Calculated properties

Within HSE06 hybrid DFT, a pair made of a substitutional O impurity at the N site and a H interstitial defect in hexagonal BN (at the measured lattice, charge +1, Cs symmetry) is found to have a length of the H–B bond at the defect center in a supercell of 96 lattice sites with single-k-point sampling of 1.358 Å and a mean O–B distance over 2 neighbors of the defect O atom in a 96-site cell with one k-point of 1.467 Å.

Within r²SCAN+rVV10 with HSE06 band edges, a substitutional Ir impurity at the Bi site in BiSbTe3 (space group P2/m) (an ordered alloy) (remark: this method missed its lab check) is found to have an only stable charge state q of 0.00 e.

Within PBEsol on r²SCAN+rVV10 geometries, a vacancy of O at the 180° domain wall on (010) in polar orthorhombic (Pca21) HfO2 (with the tetragonal pattern kept and the polar layers in register, at -2% biaxial strain across the polar axis, charge +2, defect at (0.25, 0.75, 0.25) of the non-polar parent's cell, 3-fold O site, one defect per 52 Å² of wall, wall moving with oxygen staying in its cation tetrahedron) (remark: not checked against measurements; the periodic cell distorts the wall's potential step; the wall slides freely from some places; uncorrected for its images' field, which can attract the wall) is found to have a maximum cumulative energy rise as the domain wall passes the defect, easier direction of 0.858 eV and a maximum cumulative energy rise as the domain wall passes the defect, harder direction of 0.910 eV.

a T-phase (P4mm) PbTiO3 (001) layer between two grounded Fe (001) contacts (17 cation planes thick, ending in TiO2, bcc Fe strained to fit the film, abrupt single-domain model) was studied in r²SCAN+rVV10 (remark: not checked against measurements; carriers spilled into the film in r2SCAN+rVV10, so barriers and fields reflect a pinned band edge, not the interface), where its zero-field out-of-plane polarisation of the structure at the centre of the film equals 83.7 μC/cm2 and its dielectric displacement at the film centre equals 82.9 μC/cm2.

Within transition-state theory on r²SCAN+rVV10 with PBEsol's prefactor, a single Cr adatom at an A step (with a square microfacet) of Rh(111) (remark: this method missed its lab check on barriers; the slab's magnetism may be an artefact) is found to have a per-path rate constant for interlayer hopping down the step at 25 °C of 63000 s⁻¹, a per-path rate constant for interlayer hopping down the step at 100 °C of 2.3e+06 s⁻¹, a per-path rate constant for interlayer hopping down the step at 250 °C of 1.4e+08 s⁻¹ and a per-path rate constant for interlayer hopping down the step at 400 °C of 1.3e+09 s⁻¹.

Within r2SCAN meta-GGA, the V_Al–N complex in V2AlC (space group P6_3/mmc) (N next to 2 Al and 2 V) (remark: rough, from a coarse k-mesh) is found to have a defect relaxation volume of 0.2 Å3.

Within HSE06 hybrid DFT, a pair made of a substitutional S impurity at the N site and a substitutional Ti impurity at the Al site in wurtzite AlN (charge +1, spin 1/2, about Cs symmetry) is found to have a combined contribution of all aluminum atoms to the net spin magnetisation of 0.06 electrons, a combined contribution of all nitrogen atoms to the net spin magnetisation of 0.08 electrons, a combined contribution of all sulfur atoms to the net spin magnetisation of 0.02 electrons and a combined contribution of all titanium atoms to the net spin magnetisation of 0.84 electrons.

Within r2SCAN meta-GGA, Si dopant on the C lattice site at the Shockley partial with 90° between its line and Burgers vector in C (space group Fd-3m) (Burgers vector 1/6⟨112⟩, line along ⟨110⟩, glide plane (111), core structure: glide set, with the double-period reconstruction, one defect per 10.1 Å of line) (remark: this method missed its lab check in Si) is found to have a segregation energy to the dislocation with EF at VBM + 0.01 eV, sign chosen so that positive means attraction of 2.62 eV and a segregation energy to the dislocation with EF at VBM + 3.88 eV, sign chosen so that positive means attraction of 3.31 eV.